Computed values

Formula  Space group  System  Method  Remark  E_vac − E_F [eV]
AlCu₄Sc₅(110)  P4/mmm  t_film = 9.1 Å  HSE06  -  3.70
AuNi₂Hf₂(100)  P4/mbm  t_film = 6.9 Å  LDA  -  4.06
GaTi₂C MAX phase(101̄0)  P6₃/mmc  t_film = 13.2 Å  r2SCAN+rVV10+SOC  -  3.89
Ga₂Ir₂ScMg  -  thin film exposing the (112̄0) face, roughly 9 angstroms thick  r2SCAN  -  4.42
PtV2Te6  C2/m  sheet, 1 layer  PBEsol  -  4.78
AlPdRhZr(100)  I4̄m2  t_film = 8.3 Å  r2SCAN  -  3.91
CrFe2Pd8  C2/m  (100) surface, 13.2 Å film  HSE06  not the ground state  4.32
Au₅Pd₄(100)  I4/mmm  t_film = 8.5 Å  HSE06  -  5.05